Computed values

GeNa2S4Sr (space group R3c) was studied in r2SCAN shifted to the HSE06 gap, where its direct optical absorption onset E_onset at 1 μm⁻¹ equals 3.95 eV, its calculated optical absorption onset relative to Eg equals 0.13 eV, its direct optical absorption onset E_onset at 10 μm⁻¹ equals 4.31 eV, its direct contribution to the absorption coefficient at 589 nm equals 0.00 per μm and its ideal solar cell efficiency for a 0.5 μm thick absorber with direct absorption only equals 0.1 %.